Q: What does r²SCAN+rVV10 give for RuSb2Te (Immm)?
A: The interband part of Im ε(ω) at a photon energy of 0.5 eV is 3.5, the interband part of Im ε(ω) at a photon energy of 0.75 eV is 6.9, the interband part of Im ε(ω) at a photon energy of 1 eV is 11, the interband part of Im ε(ω) at a photon energy of 1.25 eV is 8.3, the interband part of Im ε(ω) at a photon energy of 1.5 eV is 12 and the interband part of Im ε(ω) at a photon energy of 2 eV is 17.

Task: estimate the r2SCAN result for Ba2Ir3AgSn4 (P-4m2).
Answer: CIELAB lightness L* 77, a* value 0.00, b* 9 and metric chroma C*ab 9

Q: What does r²SCAN+rVV10 give for monoclinic CeLa₂Rb₃S₆ (C2/m, No. 12)?
A: The electric field gradient (EFG) Vzz at lanthanum nuclei is 6.46 ×10²¹ V/m², the asymmetry parameter η of the La EFG tensor is 0.00, the magnitude of e²qQ/h at the La site is 32.2 MHz and the highest NQR transition frequency for La is 6.89 MHz.

Q: What does r2SCAN give for cubic AlPu₃ (Pm3̄m, No. 221)?
A: The interband part of Im ε(ω) at a photon energy of 0.5 eV is 36, the interband part of Im ε(ω) at a photon energy of 0.75 eV is 46, the interband part of Im ε(ω) at a photon energy of 1 eV is 47, the interband part of Im ε(ω) at a photon energy of 1.25 eV is 35, the interband part of Im ε(ω) at a photon energy of 1.5 eV is 36 and the interband part of Im ε(ω) at a photon energy of 2 eV is 26.

Task: estimate the r²SCAN+rVV10 result for monoclinic AgAuF₅ (C2/c, No. 15).
Answer: ΔE to next VB (same spin) 0.00 eV

Task: estimate the HSE06 result for triclinic Br₈CeNa₂Np (P1̄, No. 2).
Answer: computed minimum direct band gap 3.36 eV

Q: What does r2SCAN give for CsCl-type AgMg?
A: The Re(ε) at 633 nm is -8.5 and the imaginary part of the dielectric constant at a wavelength of 633 nm is 18.

Q: What does r2SCAN give for A15 RhV₃?
A: The average Bader volume of V is 11.0 Å3 and the average Bader volume of Rh is 20.5 Å3.

Q: What does r²SCAN+rVV10 give for Ra3ThSe7 (Imm2)?
A: The average Bader volume of Ra is 31.4 Å3, the average Bader volume of Th is 21.4 Å3 and the average Bader volume of Se is 35.3 Å3.

Q: What does r2SCAN give for orthorhombic Co₅MgY₁₂ (Immm, No. 71)?
A: The 4d-projected local density of states at the Fermi level per eV per yttrium atom is 0.74 and the 3d-projected local density of states at the Fermi level per eV per cobalt atom is 0.43.

Q: What does r2SCAN give for Ca3Al2As4 (C2/c)?
A: The C11 is 106 GPa, the C12 is 27.9 GPa, the C13 is 33.6 GPa, the C22 is 129 GPa, the C23 is 30.4 GPa and the C33 is 82.5 GPa.

Q: What does r²SCAN+rVV10 give for tetragonal KRb₂Se₄Ta (I4̄2m, No. 121)?
A: The me* is 1.00 mₑ.

Q: What does r²SCAN+rVV10 give for orthorhombic Ag₂GeHgSe₂Te₂ (Fmm2, No. 42)?
A: The Ge 4p orbital occupancy per atom is 2.3, the Te 5s orbital occupancy per atom is 1.8, the centroid of the occupied Te 5s PDOS (EF = 0) is -11.52 eV, the Te 5p orbital occupancy per atom is 4.5, the centroid of the occupied Te 5p PDOS (EF = 0) is -2.84 eV and the Se 4p orbital occupancy per atom is 4.7.

Q: What does r²SCAN+rVV10 give for monoclinic C₁₄H₁₂CoN₄O₂ (C2/c, No. 15)?
A: The compression modulus is 15 GPa.

Q: What does r2SCAN give for tetragonal Ir₃MgZr₂ (P4/mmm, No. 123)?
A: The average interband dielectric loss factor ε″ over the 800–2500 nm band is 31.

Q: What does r²SCAN+rVV10 give for triclinic Cl₄KRu (P1̄, No. 2)?
A: The fully spin-polarised energy range at the top of the valence band is 0.31 eV and the conduction band edge splitting ΔEc between spin channels is 1.37 eV.

Q: What does r2SCAN give for rhombohedral Mg₅Sr₂Zn₁₂ (R3̄m, No. 166)?
A: The C11 is 102 GPa, the C12 is 36.1 GPa, the C13 is 20.9 GPa, the C33 is 96.0 GPa, the C44 is 30.1 GPa and the C14 is -5.0 GPa.

Q: What does r²SCAN+U give for rhombohedral Ba₃Cr₂O₆ (R3̄c, No. 167)?
A: The E_f is -2.7 eV atom⁻¹.

Task: estimate the r2SCAN result for Sr2LaNbO6 (C2/m).
Answer: minimum Nb–O interatomic distance 2.00 angstrom, minimum La–O interatomic distance 2.37 angstrom and minimum Sr–O interatomic distance 2.51 angstrom

Q: What does r2SCAN give for tetragonal B₂GeMn₂Rh₅ (P4/mbm, No. 127)?
A: The largest sphere-integrated spin magnetisation is 4.13 μ_B and the energy difference E_non-AM − EAM between the most stable non-altermagnetic and altermagnetic orders is -60 meV per magnetic atom.

Q: What does r2SCAN give for cubic AlCr₆Si (Pm3̄, No. 200)?
A: The average Bader volume of Cr is 12.3 Å3, the average Bader volume of Al is 9.6 Å3 and the average Bader volume of Si is 15.7 Å3.

Q: What does r2SCAN give for orthorhombic Cu₂MgSr₆ (Immm, No. 71)?
A: The Cu 3d orbital occupancy per atom is 9.9 and the centroid of the occupied Cu 3d PDOS (EF = 0) is -2.76 eV.

Q: What does r2SCAN give for tetragonal Ge₂Mg₂Rh (P4/mbm, No. 127)?
A: The mean atomic volume is 17 Å3/atom.

Task: estimate the r2SCAN result for cubic AuCaSnSr (F4̄3m, No. 216).
Answer: unscreened plasma frequency 4.55 eV, square root of the mean-square Fermi velocity 6.53 ×10⁵ m/s and ρ0 × λ 16.8 ×10⁻¹⁶ Ω m²

Task: estimate the r2SCAN result for Li7N2Cl (R-3m).
Answer: average Bader charge of Li 0.86 e, average Bader charge of N -2.51 e and average Bader charge of Cl -0.97 e

Task: estimate the r2SCAN result for orthorhombic H₂O₂PRb (Pnma, No. 62).
Answer: me* 1.20 mₑ

Task: estimate the r2SCAN result for tetragonal Ca₅GaPd₂ (I4/mcm, No. 140) (remark: metallic, and in good metals electrons carry most of the heat).
Answer: K/μ 1.95, longitudinal speed of sound 4.20 km s⁻¹, transverse wave speed cT 2.32 km s⁻¹, Debye sound velocity vD 2.58 km s⁻¹, Debye temperature θD 256 K and minimum lattice thermal conductivity κ_min 0.54 W/mK

Q: What does HSE06 give for ν-DyBO3 (P-1) (remark: 4f levels left out)?
A: The computed minimum direct band gap is 7.27 eV.

Q: What does r²SCAN+U+rVV10 give for rhombohedral CuF₂Ni (R3̄m, No. 166)?
A: The volume-specific absorption cross-section σ_abs/V of a small sphere in H₂O (400–700 nm) is 44 μm²/μm³ and the volume-specific absorption cross-section σ_abs/V of a small sphere in H₂O (700–1350 nm) is 16 μm²/μm³.

Q: What does r2SCAN give for orthorhombic Ga₈Rh₃Tb₃ (Immm, No. 71)?
A: The average interband dielectric loss factor ε″ over the 800–2500 nm band is 34.

Task: estimate the HSE06 result for tetragonal Cl₄H₂RbTl (I422, No. 97).
Answer: computed VBM–CBM gap 5.1 eV

Q: What does r2SCAN give for Mo2Pd3Pt4 (C2/m)?
A: The Mo 4d orbital occupancy per atom is 5.1, the centroid of the occupied Mo 4d PDOS (EF = 0) is -3.18 eV, the Pd 4d orbital occupancy per atom is 9.2, the centroid of the occupied Pd 4d PDOS (EF = 0) is -3.43 eV, the Pt 5d orbital occupancy per atom is 8.9 and the centroid of the occupied Pt 5d PDOS (EF = 0) is -3.85 eV.